Computed values

A neutral O interstitial in Sr2MnO4 (space group I4/mmm) (28-atom cell) was studied in TPSS, where its calculated max. energy gap near E$_{F}$ equals 0.629 eV and its calculated energy of the lowest unoccupied state relative to the highest occupied state equals 0.629 eV.